Compound & Space group & Functional & Result \\
\hline
AlHo$_2$Li & Fm$\bar{3}$m & DFT (PBEsol) & rise of pressure for each kelvin at fixed volume and 300 K by PBEsol 1.75 MPa/K; absolute value of the change of pressure for each kelvin at fixed volume and 300 K by PBEsol 1.75 MPa/K \\
CrB-type ZrSi & - & DFT (PBEsol) & rise of pressure for each kelvin at fixed volume and 300 K by PBEsol 3.25 MPa/K \\
PaB$_2$ & P6/mmm & DFT (PBEsol) & rise of pressure for each kelvin at fixed volume and 300 K by PBEsol 3.21 MPa/K; absolute value of the mean linear thermal expansion at 300 K by PBEsol 5.4 10⁻⁶/K \\
PaZrTc2 & Fm-3m & DFT (PBEsol) & rise of pressure for each kelvin at fixed volume and 300 K by PBEsol 3.40 MPa/K; absolute value of the mean linear thermal expansion at 300 K by PBEsol 6.4 10⁻⁶/K \\
SnWNb$_4$C$_4$ & P$\bar{6}$m2 & DFT (PBEsol) & rise of pressure for each kelvin at fixed volume and 300 K by PBEsol 3.99 MPa/K; absolute value of the mean linear thermal expansion at 300 K by PBEsol 5.4 10⁻⁶/K \\
Al$_2$FeZr$_6$ & P$\bar{6}$2m & DFT (PBEsol) & rise of pressure for each kelvin at fixed volume and 300 K by PBEsol 2.74 MPa/K \\
PmInTe2 & R-3m & DFT (PBEsol) & rise of pressure for each kelvin at fixed volume and 300 K by PBEsol 1.86 MPa/K; adiabatic warming under pressure at 300 K by PBEsol 14.7 K/GPa \\
antiperovskite CdNi$_3$N & - & DFT (PBEsol) & rise of pressure for each kelvin at fixed volume and 300 K by PBEsol 6.39 MPa/K \\